{"formula": "freestanding (110)-oriented HfO2 thin film 8 cation layers thick, cut from the ferroelectric orthorhombic Pca2_1 phase", "case": "polar axis c, with 1 × (O replaced by NH) on each face per 36 Å² cell", "xc": "r2SCAN+rVV10", "remark": "not checked against measurements; sensitive to the arrangement of H", "magnitude of the vacuum-level offset between the two faces [eV]": 0.01, "ionisation energy minus that of the adsorbate-free film (taken from the bulk valence band edge, mean of both sides) [eV]": -0.09}
{"formula": "vacuum-separated ZrO2 (100) slab containing 6 cation planes and constructed from the antipolar orthorhombic structure (space group Pbca)", "case": "indexed on a 10.1 × 5.3 × 5.1 Å cell, with 1 × (O replaced by NH) on each face per 27 Å² cell", "xc": "HSE06 on r2SCAN+rVV10 geometries", "remark": "not checked against measurements; sensitive to the arrangement of H", "magnitude of the vacuum-level offset between the two faces [eV]": 0.00, "ionisation energy minus that of the adsorbate-free film (taken from the bulk valence band edge, mean of both sides) [eV]": -0.85}
{"formula": "free-standing Hf0.5Zr0.5O2 slab (parent phase: monoclinic P21/c, orientation: (-101), cation layers: 8)", "case": "Hf and Zr in alternate planes, with 3 NH3 taken up on each face per 35 Å² cell", "xc": "LDA on r2SCAN+rVV10 geometries", "remark": "not checked against measurements; some molecules are loosely bound and turn easily; sensitive to the arrangement of H", "magnitude of the vacuum-level offset between the two faces [eV]": 0.00}
{"formula": "a free-standing (112) film of 6 cation layers cut from anatase (I41/amd) TiO2", "case": "with 1 × (O replaced by NH) on each face per 29 Å² cell", "xc": "LDA on r2SCAN+rVV10 geometries", "remark": "not checked against measurements; sensitive to the arrangement of H", "magnitude of the vacuum-level offset between the two faces [eV]": 0.01}